{"formula": "LaCu2 on InP(110)", "xc": "r2SCAN", "interface energy [J/m²]": -1.31}